Computed values

Compound & Space group & Functional & Result \\
\hline
Cs2NaBiBr6 & Fm-3m & r²SCAN+rVV10 & density 4.46 g/cm³; energy above competing phases 8 meV/atom; cohesive energy 2.97 eV/atom \\
La-Dy-Al-Sn compound La$_{10}$Dy$_{2}$Al$_{3}$Sn & Pmm2 & r2SCAN meta-GGA & density 6.48 g/cm³; energy above competing phases 23 meV/atom; states at Fermi level 1.02 per eV per atom \\
Th2Co2Sn & Immm & r2SCAN meta-GGA & density 10.60 g/cm³; energy above competing phases 33 meV/atom; cohesive energy 5.24 eV/atom; states at Fermi level 0.64 per eV per atom \\
Pt-Cu-Bi compound Pt$_{4}$CuBi$_{4}$ & P$\bar{6}$m2 & r²SCAN+rVV10 & density 14.61 g/cm³; energy above competing phases 148 meV/atom; cohesive energy 4.42 eV/atom; states at Fermi level 0.48 per eV per atom \\
Li-Zn-In compound LiZnIn & P$\bar{6}$m2 & r2SCAN meta-GGA & density 5.45 g/cm³; cohesive energy 2.01 eV/atom; states at Fermi level 0.238 per eV per atom \\
lithium tungsten oxide LiWO$_{3}$ & R3c & r2SCAN meta-GGA & density 7.64 g/cm³; energy above competing phases 46 meV/atom; cohesive energy 5.89 eV/atom; states at Fermi level 0.27 per eV per atom \\
platinum germanide Pt$_{3}$Ge & I4/mcm & r2SCAN meta-GGA & density 17.88 g/cm³; energy above competing phases 13 meV/atom; cohesive energy 5.54 eV/atom; states at Fermi level 0.17 per eV per atom \\
Rh-Zn-Ga compound Rh$_{5}$Zn$_{2}$Ga$_{37}$ & P422 & r2SCAN meta-GGA & density 7.01 g/cm³; energy above competing phases 85 meV/atom; cohesive energy 3.21 eV/atom; states at Fermi level 0.28 per eV per atom \\
Li2RhGa & F-43m & r2SCAN meta-GGA & density 5.91 g/cm³; energy above competing phases -45 meV/atom; cohesive energy 3.35 eV/atom; states at Fermi level 0.31 per eV per atom \\
KFe2AsSe & Amm2 & r2SCAN meta-GGA & density 4.67 g/cm³; cohesive energy 3.69 eV/atom \\
Li-Sc-Sn compound LiScSn$_{2}$ & P4/mmm & r2SCAN meta-GGA & density 5.62 g/cm³; energy above competing phases 12 meV/atom; cohesive energy 3.54 eV/atom; states at Fermi level 0.39 per eV per atom \\
lithium magnesium indium telluride LiMg$_{3}$InTe$_{4}$ & P3m1 & r²SCAN+rVV10 & density 4.12 g/cm³; cohesive energy 3.07 eV/atom \\